Simulation summary

W2Co3Pt4 (C2/m, #12), (100) slab, film 12.1 angstroms in thickness by vdW-DF2 (remark: doubtful: it includes the strain energy of another functional's geometry) → specific surface energy 2.07 J/m2
NbPt2 (Immm, #71), (100) slab, film 7.0 angstroms in thickness by PET-MAD-S 1.6 (machine-learned potential) → specific surface energy 2.49 J/m2
CaCuO2 (Cmcm), (001) surface, 5.7 Å film by r²SCAN+D3(BJ)-ATM (remark: doubtful: it includes the strain energy of another functional's geometry) → specific surface energy 1.41 J/m2
ordered ZnS0.25Se0.75 (Cm, #8), (010) slab, film 9.8 angstroms in thickness by Stillinger-Weber (force field) → specific surface energy 0.99 J/m2
Ta3TiC4 (I4/mmm, #139), (100) slab, film 8.8 angstroms in thickness by DFT-r2SCAN → specific surface energy 1.64 J/m2
Rb2NiBr5 (I4mm), (100) surface, 18.6 Å film by r²SCAN+rVV10 (remark: doubtful: it includes the strain energy of another functional's geometry) → specific surface energy 0.20 J/m2
LiBiF4 (I4_1/a, #88), (101) slab, film 14.3 angstroms in thickness by PBEsol+D3(BJ) (remark: doubtful: it includes the strain energy of another functional's geometry) → specific surface energy 0.74 J/m2
MgPt5Al2 (I4/mmm, #139), (100) slab, film 4.0 angstroms in thickness by HSE12 (remark: doubtful: it includes the strain energy of another functional's geometry) → specific surface energy 1.73 J/m2
TiAuAl (I4mm, #107), (100) slab, film 8.8 angstroms in thickness by MACE-MPA-0 (machine-learned potential) → specific surface energy 1.54 J/m2
EuRu2As2 (I4/mmm, #139), (101) slab, film 7.7 angstroms in thickness by DFT-PBEsol → specific surface energy 1.63 J/m2
BaCuBSe3 (C2/m), (100) surface, 5.1 Å film by DFT-HSE06 (remark: doubtful: it includes the strain energy of another functional's geometry) → specific surface energy 0.27 J/m2
Cs2KRhCl6 (Fm-3m), (110) surface, 14.9 Å film by r²SCAN+SOC (remark: doubtful: it includes the strain energy of another functional's geometry) → specific surface energy 0.23 J/m2
TiNi5Cu2 (I4/mmm, #139), (100) slab, film 7.2 angstroms in thickness by DFT (LDA) (remark: doubtful: it includes the strain energy of another functional's geometry) → specific surface energy 2.94 J/m2
TiNb2Mo (F-43m, #216), (110) slab, film 9.1 angstroms in thickness by mBEEF (remark: doubtful: it includes the strain energy of another functional's geometry) → specific surface energy 2.11 J/m2
NdRu2Ge2 (I4/mmm, #139), (100) slab, film 6.3 angstroms in thickness by vdW-DF2 (remark: doubtful: it includes the strain energy of another functional's geometry) → specific surface energy 1.40 J/m2
Ta5Pd (Cmmm, #65), (010) slab, film 13.5 angstroms in thickness by BEEF-vdW (remark: doubtful: it includes the strain energy of another functional's geometry) → specific surface energy 2.88 J/m2
Ni2AuCuSn4 (P-3m1, #164), (10-10) slab, film 7.0 angstroms in thickness by DFT-HSE06 (remark: doubtful: it includes the strain energy of another functional's geometry) → specific surface energy 1.02 J/m2
CaPd4Bi2 (P4_2/mnm, #136), (100) slab, film 12.0 angstroms in thickness by WC (remark: doubtful: it includes the strain energy of another functional's geometry) → specific surface energy 0.89 J/m2
Fe2P2O7 (C2/m, #12), (010) slab, film 8.0 angstroms in thickness by DFT-r2SCAN (remark: doubtful: the cells may differ in a second way, such as a distortion that only some of them made, so their differences needn't come from the stated change) → specific surface energy 0.38 J/m2
Cd5S3SeTe (Imm2, #44), (010) slab, film 6.4 angstroms in thickness by PET-OMat-S+D3(BJ) (machine-learned potential) → specific surface energy 0.49 J/m2
IrPdGe2 (Pmn21), (100) surface, 7.3 Å film by DFT-PBEsol → specific surface energy 1.73 J/m2
TaFeGe (P6_3mc, #186), (11-20) slab, film 4.1 angstroms in thickness by DFT-HSE06 (remark: doubtful: it includes the strain energy of another functional's geometry) → specific surface energy 1.34 J/m2
NbMo4 (Fmmm, #69), (010) slab, film 9.0 angstroms in thickness by r²SCAN+SOC (remark: doubtful: it includes the strain energy of another functional's geometry) → specific surface energy 2.88 J/m2
BaO (P6_3/mmc, #194), (10-10) slab, film 7.8 angstroms in thickness by DFT-HSE06 → specific surface energy 0.45 J/m2
KIrS2 (P-3m1, #164), (11-20) slab, film 11.0 angstroms in thickness by DFT-r2SCAN → specific surface energy 0.91 J/m2
MgBeSe2 (Cm, #8), (010) slab, film 5.8 angstroms in thickness by DFT-PBEsol → specific surface energy 0.50 J/m2
ZrS2 (P21/m), (100) surface, 4.8 Å film by DFT-PBEsol → specific surface energy 0.22 J/m2
La2IrAg (R-3m, #166), (11-20) slab, film 4.2 angstroms in thickness by DFT-r2SCAN → specific surface energy 0.89 J/m2
3R-ScAgO2, (11-20) slab, film 4.8 angstroms in thickness by MACE-MPA-0 (machine-learned potential) → specific surface energy 1.03 J/m2
CaBiO2I (I4mm, #107), (100) slab, film 9.9 angstroms in thickness by DFT-HSE06 → specific surface energy 0.70 J/m2
TiTa2Mo3 (P4/mmm, #123), (110) slab, film 4.5 angstroms in thickness by DFT-r2SCAN → specific surface energy 2.69 J/m2
AuCu2 (I4_1/amd, #141), (001) slab, film 11.5 angstroms in thickness by DFT-PBEsol → specific surface energy 1.30 J/m2